Sn2HfSe6 (R-3, #148), Sb-for-Se substitution (Sb_Se), site fraction 1/24 by r2SCAN+D3(BJ) -> substitutional energy 1.7 eV
MgCd2ZnTe4 (P1), In substituting for Mg, 1 in 4 by HSE -> substitutional energy 2.1 eV
GaAs (P4_2/mnm, #136), Bi-for-As substitution (Bi_As), site fraction 1/16 by GGA-PBEsol -> substitutional energy 1.1 eV
In2PdRh (P4/mmm, #123), Cd-for-In substitution (Cd_In), site fraction 1/16 by optB88-vdW (remark: doubtful: it includes the strain energy of another functional's geometry) -> substitutional energy -0.3 eV